Computed values

[transition-state theory on HSE06-D3(BJ)//r2SCAN+rVV10] methylated amorphous SiO2 (a model of SiOCH), with 2.8 Si-CH3 and 1.4 OH per nm², reaction O-H* + Ru(EtCp)(NC4H4) → O-Ru(EtCp)* + pyrrole (Ru(EtCp)(NC4H4) = (ethylcyclopentadienyl)(pyrrolyl)ruthenium), 1.45 nm² cell, gas at 10 Pa (remark: r2SCAN+rVV10 missed its lab check on sticking probabilities; one patch of a glass that a learned potential made; the slab may have a lower form): log10 of the site-normalised net rate (s⁻¹) at 150 °C, parallel reactions not considered = -8.9, log10 of the site-normalised net rate (s⁻¹) at 250 °C, parallel reactions not considered = -6.6, log10 of the site-normalised net rate (s⁻¹) at 350 °C, parallel reactions not considered = -5.1, log10 of the site-normalised net rate (s⁻¹) at 450 °C, parallel reactions not considered = -4.4
[DFT (r2SCAN)] non-crystalline InGaZnO₄, Zn atom (bonded to 4 O; 3.09 Å from the defect) at an O vacancy (charge 0; the missing O was bonded to 3 In; nearest metals In at 1.7 Å, In at 1.8 Å, In at 2.1 Å, Zn at 3.1 Å and In at 3.2 Å) (remark: not checked against measurements; a learned potential made the glass; with the core hole its sign may differ): initial-state Zn 1s binding energy relative to the average for zinc in the defect-free film = 0.14 eV, change in the atom's initial-state Zn 1s binding energy on introducing the defect = 0.05 eV
[HSE06 ΔSCF on r2SCAN+rVV10 geometries] amorphous Si₃N₄ (NH₂: 4.3 nm⁻², NH: 4.3 nm⁻²), surface N atom (bonded to H and Si, and to Hf of the adsorbate; 0.8 Å below the adsorbate-free surface's top heavy atom) beside the adsorbed product of the step N-H* + Hf(NMe2)4 → N-Hf(NMe2)3* + HNMe2, adsorbed at an areal density of 0.86/nm² (remark: its lab check passed, but had no case like this; one small patch, and a learned potential made the glass; the surface is metastable, as it has a lower form; the product may have lower forms): BE(N 1s) relative to E_vac of the surface prior to adsorption (single-line experimental calibration) = 401.15 eV, N 1s chemical shift referenced to the substrate's own N 1s line = 0.07 eV
[hybrid DFT (HSE06)] monoclinic HfO₂ [P2₁/c], As atom occupying a Hf lattice site (remark: the host's gap may be too narrow; this method missed its lab check): (+/-) level relative to the valence band maximum = 2.33 eV, (+/-) level's depth below the conduction band minimum = 3.36 eV
[r2SCAN molecular dynamics] bare Pt(111), one impact of a neutral 4 eV Xe atom, incident at 45° from the normal, on a line that passes 0.94 Å from Pt at the top and 1.90 Å from Pt at the top, slab at 0 K (remark: not checked against measurements; one trajectory, not a mean): number of substrate bonds left broken = 0.00
[RPBE//rev-vdW-DF2] the reaction N2H4* → 2 NH2* on Rh(111) precovered with 7.9 NH per nm², 1.01 nm² cell (remark: the barrier may be too high, as the path starts above the reactants' lowest state; the layer rearranges into a higher form than its reference, and a lower one may exist): TS energy shift, covered minus clean surface, gas-referenced = 1.84 eV
[DFT (r2SCAN)] wurtzite GaN [P63mc], Ge on Ga's site next to a vacancy of N, in its lowest form at each charge (remark: not checked against measurements): V_rel (q = 0) = -0.9 Å³, slope of the defect formation energy versus biaxial strain in the (001) plane (tensile positive) for charge state 0 = 237 meV/%, strain coefficient of the formation energy for uniaxial stress along [100], tension positive, charge state q = 0 = 80 meV/%
[ωB97M-V/SMD//B3LYP-D4] transition state in the aqueous oxidation of the Si-Si bond of Si(SiH3)2(OH)-SiH3 (a cluster model of silicon) by H2O2 with H3O⁺, 3 further explicit waters, etchant at 1 mol/L, its parts already together, one-step oxidation; at this point: 2 Si-O bonds form, Si-Si breaks, O-O breaks and 3 H transfers: Si-Si WBO (bond to leaving group) = 0.76, central Si atomic charge (IAO) = 0.57 e, IAO charge q(Si) of the leaving atom = 0.43 e, Wiberg index of the developing Si···O bond = 0.20
[DFT-PBEsol] Cu substituting for Sc at the coincidence interface of Al3Sc(111) with Ti-terminated TiN(111), one solute atom per 0.87 nm², matched at 1:4 surface cells, rotated by 0°, TiN strained by -3.4% and -3.4% (remark: the same calculation in r2SCAN missed its lab check; an idealized interface, with no sites tried inside the TiN; the conductor would break within itself first): Rice-Wang change in work of separation per solute atom, solute on the Al₃Sc fracture surface (negative if embrittling) = 0.67 eV
[DFT (r2SCAN)] amorphous In-Zn oxide (In:Zn = 1:3), O atom (bonded to 1 In and 3 Zn; 2.90 Å from the defect) at interstitial H (charge -1; as H on metal; nearest metals Zn at 1.6 Å, Zn at 1.9 Å, In at 2.7 Å, Zn at 2.9 Å and Zn at 2.9 Å) (remark: not checked against measurements; a learned potential made the glass; usually not the lowest form at this charge; includes a lasting rearrangement of the glass; without the cell's charged background, about 0.2 eV higher per unit of positive charge; with the core hole its sign may differ): initial-state O 1s binding energy relative to the average for oxygen in the defect-free film = 0.07 eV, change in the atom's initial-state O 1s binding energy on introducing the defect = 0.15 eV
[rev-vdW-DF2] reaction HMe-amd* → Me-amd* + H* on Al-terminated θ-CuAl2(001), HMe-amd: N,N'-dimethylacetamidine, Me-amd: N,N'-dimethylacetamidinate: r(N···H) of the scissile bond in the transition structure = 1.33 Å, imaginary frequency of the transition state (magnitude, rigid slab) = 1127 cm-1, net charge on the adsorbate at the saddle point (Bader partitioning) = -0.98 e, zero-point energy correction to the forward activation energy = -0.18 eV
[DFT (r2SCAN)] oxygen vacancy in amorphous Ga–Zn–O (Ga:Zn = 1:2), N = 156 atoms, sample 5 (remark: a learned potential made the glass; not checked against measurements; the RPA puts such levels lower in energy): trap depth below EC of the (+2/0) level, with the energetically preferred site taken for each charge = -0.01 eV
[rev-vdW-DF2] Au(111) (clean surface), ordered monolayer of the phosphonic acid C6H7O3P (R-PO(OH)2 → RPO3H* + ½ H2, R = phenyl), molecular coverage 3.43 nm⁻², 1 per periodic cell (remark: this kind of calculation missed its lab check; such changes were mostly too negative; without the herringbone reconstruction): ΔWF upon coating = -0.82 eV
[a mean-field microkinetic model on optB88-vdW//rev-vdW-DF2 (worse than guessing on published processes)] thermal ALD of PtSi on Si-terminated PtSi(011) (axes b < a < c) from PtCl2(CO)2, then Si2H6, doses: 10 Pa for 2 s then 100 Pa for 10 s, with 5 s purges (remark: this model missed its lab check; growth from the precursor alone may be false; the model has no sink for the precursor's carbon, so any that stays limits growth; some by-products' volatility is assumed; saturation is unsure, as dense layers rebuild the surface; no growth of PtSi, with solid SiC favoured; that may be false, as this functional puts deposition too far uphill): net GPC (Pt, 200 °C) = 0.068 atoms/nm², net GPC (Si, 200 °C) = 0.068 atoms/nm²
[LAK on r2SCAN geometries] non-crystalline Ga₂O₃, Ga atom (bonded to 5 O at 1.83 to 2.06 Å), sample 3, generated by quenching, no defect introduced (remark: such values missed their lab check; a learned potential made the glass): ⁷¹Ga QCC (C_Q) = -11.3 MHz
[rev-vdW-DF2] decomposition of surface-bound AlCl₃ to surface-bound AlCl₂ and chlorine adatom on Ru(0001) (remark: this method puts whole depositions too far uphill): energy of reaction with all species adsorbed separately = -0.38 eV